BaCuTiH6 (barium copper titanium hydride) in #216, +0.5% uniaxial strain along [111] | PET-OMat-S (machine-learned potential) | volume: 12.8 Å³/atom
In2O3 (indium oxide) in #12 | r²SCAN | lattice constant a: 13.70 Å | lattice constant b: 3.310 Å | lattice constant c: 8.317 Å | density: 7.486 g/cm³ | mean distance to the nearest neighbour: 2.139 Å | β of the conventional cell: 101.5 °; vs lab value: In2O3 (cubic, Ia-3): density 7.18 g/cm³ (298 K)
Cs2Rb2NiPdSe4 in Pmm2 | PET-OMat-S (machine-learned potential) | lowest optical phonon at the zone centre (negative if imaginary): 14.09 cm⁻¹
D023 Pd3In, -1.5% biaxial strain in the (110) plane | PET-OMAD-S (machine-learned potential) | volume: 15.4 Å³/atom
C3H3BrN2O3 in #11, at 4 GPa | rVV10 | calculated band gap: 2.55 eV
ordered Zn0.5Cd0.5Sn2O3 in #6, at 5 GPa | r²SCAN | density: 6.810 g/cm³ | mean distance to the nearest neighbour: 2.074 Å | shortest distance from Zn to its first shell of neighbours: 1.945 Å | longest distance from Zn to its first shell of neighbours: 2.040 Å | change in volume: -15.81 %
Cd2HgZnS4 in Pm, +3% biaxial strain in the (001) plane | r²SCAN | hole mass (harmonic mean over directions): 0.355 m_e | energy relative to the unstrained cell: 11.44 meV/atom | mean in-plane stress, positive in tension: 2.625 GPa
Ta7Pt6 intermetallic in #166, -0.5% uniaxial strain along [11-20] | HSE | density of states within about 0.4 eV of the Fermi level: 0.501 states/eV per atom
Mg4HgPbSe4Te2 in #8 | rSCAN | hole mass (harmonic mean over directions): 1.024 m_e
Ti4PbSn intermetallic in #187 | LAK | energy of formation: -0.08 eV/atom
NiAs-type NbS, -2.25% uniaxial strain along [11-20] | r²SCAN | density of states within about 0.2 eV of the Fermi level: 0.650 states/eV per atom | mean Fermi velocity: 5.404 10⁵ m/s | energy relative to the unstrained cell: 3.819 meV/atom | uniaxial stress, positive in tension: -3.653 GPa
ScInGaTiO6 in #146, on the lattice of ScInGaCrO6 | GGA-PBEsol | density of states within about 0.2 eV of the Fermi level: 0.448 states/eV per atom | spin polarisation near the Fermi level: 81.31 % | largest spin moment on one atom: 0.481 μB
Sr2Pd4As3Pb in #115, -2.25% biaxial strain in the (110) plane, other dimensions held | r²SCAN (remark: doubtful) | energy relative to the unstrained cell: 14.55 meV/atom
InAl2BP4 in #44 | r²SCAN | density: 3.192 g/cm³ | mean distance to the nearest neighbour: 2.175 Å | lattice constant a: 3.891 Å | lattice constant b: 12.47 Å | lattice constant c: 6.506 Å | mean distance from the In site to its 5 nearest neighbours: 2.631 Å
Ti2CoPd3Ge3 (titanium cobalt palladium germanide) in #38 | SevenNet-l3i5 (machine-learned potential) | bulk modulus: 158 GPa
SbGaO2Se in #99, +0.75% biaxial strain in the (001) plane | PBEsol+D3(BJ) | volume: 16.2 Å³/atom
Bi2TeI in R-3m | r2SCAN+D3(BJ) | volume: 38.3 Å³/atom
Ca2TeF2 in #164, -1% biaxial strain in the (11-20) plane | r²SCAN | volume: 20.6 Å³/atom
Co6Al intermetallic in #148 | r²SCAN | calculated band gap: 0.00 eV
ordered Ba0.5Sr0.5ZnSn in #164 | MACE-MPA-0 (machine-learned potential) | bulk modulus: 33 GPa
Ga5N2As3 in #160 | PET-OMat-S (machine-learned potential) | volume: 18.7 Å³/atom
Ca2PbBiO6 (calcium lead bismuth oxide) in #146 | MACE-MPA-0 (machine-learned potential) | elastic constant C44: 46.75 GPa | Poisson's ratio (Hill average): 0.310 | longitudinal speed of sound in a polycrystal: 4.985 km/s | transverse speed of sound in a polycrystal: 2.614 km/s | elastic Debye temperature: 353.0 K
CsMg2Cd2As3 (cesium magnesium cadmium arsenide) in #115 | GGA-PBEsol | elastic Debye temperature: 215.1 K
Sc2MnCdC in P4/mmm, on the lattice of Sc2MnAuC | PBEsol+SOC | net moment: 0.01 μB/atom
NaC9H7O7 in #2, -1.5% uniaxial strain along [001], other dimensions held | r2SCAN+D3(BJ) | calculated smallest direct gap: 3.583 eV
Sn3Pb4Si3 in Imm2 | r²SCAN | energy of formation: 0.26 eV/atom
PbCd2ZnSe4 (lead cadmium zinc selenide) in #1, P1 order with 58% unlike pairs | GGA-PBEsol | energy of formation: -0.49 eV/atom
MnCu2Zn in P4/mmm, -0.5% biaxial strain in the (001) plane | PBEsol+DMFT | largest lasting moment of a d shell in the paramagnet: 3.238 μB | largest instantaneous moment of a d shell: 3.443 μB
tetragonal Mo2N | SCAN | reflectance at 589 nm: 54.93 % | refractive index at 589 nm: 4.375 | extinction coefficient at 589 nm: 3.153 | refractive index at 193 nm: 1.708 | extinction coefficient at 193 nm: 2.481
Au2AlFeO4 (gold aluminum iron oxide) in #166 | PBEsol+SOC | density of states within about 0.2 eV of the Fermi level: 0.621 states/eV per atom | largest spin moment on one atom: 3.014 μB | largest orbital moment on one atom, in size: 0.060 μB
B2 TiRu | rSCAN | density of states within about 0.2 eV of the Fermi level: 0.241 states/eV per atom | mean Fermi velocity: 6.918 10⁵ m/s
InSb4Te7 in #164 | OFR2 | calculated band gap: 0.00 eV